With r²SCAN, we obtain for WNbTa2 (P4/mmm, #123) a mean Bader basin volume (Ta) of 16.5 Å³, a mean Bader basin volume (Nb) of 16.1 Å³ and a mean Bader basin volume (W) of 20.4 Å³.
Calculations on La6RhIr2Au (R3) with r²SCAN yield an interband ε2 (3 eV) of 14 and an interband ε2 (5 eV) of 7.2.
With r²SCAN, we obtain for HfMnCuS4 (Imma, #74) a volume of 19.1 Å³ per atom.
Calculations on La4SrAs5 (Immm, #71) with r²SCAN+rVV10 yield a wavelength (dip in reflectance) of 460 nm and a reflectance (dip in reflectance) of 26 %.